DFT results

Calculations on the β-Si$_3$N$_4$(0001) surface bearing 6.0 OH and 6.0 NH per nm², with 4.0 HF per nm² adsorbed (1.50 nm² surface cell) with r2SCAN+rVV10 (remark: a rebuilt layer, which a real surface needn't reach; the starting surface has a lower form) yield a shift of the vacuum level from the unmodified surface (against the potential deep in the slab) of -0.78 eV.